With LDA (VWN), we obtain for TiAuNiGa (F-43m) (on the lattice of TiPdNiGa) a N(E) within ~0.2 eV of EF of 0.590 states/eV per atom, a mean Fermi velocity ⟨vF⟩ of 3.945 10⁵ m/s and a maximum atom-resolved spin moment of 0.000 μB.
Calculations on Rb5AgAs2 (R-3m) with DFT (PBEsol) yield a theoretical Eg^dir of 0.818 eV.
Calculations on InSSc₂ (No. 166) (+1.5% uniaxial strain along [1-100]) with r2SCAN meta-GGA yield an atomic volume of 21.0 Å^3/atom.
With DFT (PBEsol), we obtain for Mn3HgS4 (Pmm2) (remark: not the ground state) a N(E) within ~0.2 eV of EF of 0.321 states/eV per atom, a spin polarization near the Fermi level of -53.81 % and a maximum atom-resolved spin moment of 4.282 μB.
With rVV10, we obtain for S₃SeVW (No. 156) (at 4 GPa) an atomic volume of 17.7 Å^3/atom.
With optB86b-vdW, we obtain for Cu₂PbS₂Se₂Zn (No. 42) a N(E) within ~0.2 eV of EF of 0.324 states/eV per atom.
Calculations on NaBiSn2O6 (P4/mmm) with DFT (PBEsol) yield an effective mass of electrons of 0.37 mₑ.
With r2SCAN+rVV10, we obtain for GeMnSe₄ (No. 12) a calculated density of 5.613 g/cm³, a nearest-neighbor distance averaged over all atoms of 2.495 Å, a cell length a of 13.22 Å, a unit-cell edge length b of 3.575 Å, a c-axis lattice parameter of 6.249 Å and a conventional unit-cell parameter β of 117.3 deg.
Calculations on AgCl₆Mo (No. 148) with PET-OMat-S (machine-learned potential) yield an atomic volume of 25.3 Å^3/atom.
Calculations on Mg2In3MnS8 (R-3m) (at 0.5 GPa) with DFT (PBEsol) yield a net magnetization of 0.29 Bohr magnetons per atom.
With DFT (PBEsol), we obtain for Na3InCl6 (R-3) a ΔEf of -1.58 eV/atom.
With MACE-MPA-0 (machine-learned potential), we obtain for MgSnCSe (Amm2) a bulk elastic modulus of 70 GPa.